Computed values

amorphous InGaZnO4, Ga atom (bonded to 4 O; 3.46 Å from the defect) at interstitial H (charge -1; as H on metal; nearest metals Zn at 1.7 Å, Zn at 1.7 Å, Ga at 2.8 Å, Zn at 3.4 Å and Ga at 3.5 Å) by LAK on r2SCAN geometries (remark: such values missed their lab check; a learned potential made the glass; usually not the lowest form at this charge; includes a lasting rearrangement of the glass) => ⁷¹Ga quadrupole coupling C_Q (eQV_zz/h) -17.2 MHz
amorphous mixed oxide of indium, gallium and zinc in the atomic proportions 2:1:2, Ga atom (bonded to 4 O at 1.80 to 1.86 Å), quenched sample no. 1, free of defects by r2SCAN with semicore states (remark: such values missed their lab check; a learned potential made the glass) => ⁷¹Ga quadrupole coupling C_Q (eQV_zz/h) 18.9 MHz
amorphous Ga-Zn-O with Ga:Zn = 5:1, Ga atom (bonded to 5 O; 3.79 Å from the defect) at an O vacancy (charge 0; the missing O was bonded to 2 Ga and 2 Zn; nearest metals Ga at 1.5 Å, Ga at 1.7 Å, Zn at 2.5 Å, Zn at 2.6 Å and Ga at 3.3 Å) by LAK on r2SCAN geometries (remark: such values missed their lab check; a learned potential made the glass) => ⁷¹Ga quadrupole coupling C_Q (eQV_zz/h) 10.3 MHz
amorphous In-Ga-Zn oxide (In:Ga:Zn = 3:1:1), Ga atom (bonded to 4 O at 1.80 to 1.91 Å), defect-free, quenched sample 1 by LAK on r2SCAN geometries (remark: such values missed their lab check; a learned potential made the glass) => ⁷¹Ga quadrupole coupling C_Q (eQV_zz/h) 19.1 MHz